First-principles data

formula; system; theory; remark; binding energy E_b of the fluorine 1s level with respect to the vacuum level of the surface without adsorbates (calibrated to one measured line) [eV]
hydroxylated monoclinic HfO₂(001) surface (7.6 bridging OH/nm²); "F atom (bonded to C; F-C 1.32 Å; one of 2 alike) of intact adsorbed hexafluoroacetylacetone (enol), surface coverage 0.95 nm⁻²"; r²SCAN ΔSCF on r²SCAN+rVV10 geometries; "its lab check passed, but had no case like this; at best metastable, as a reacted form is lower"; 693.65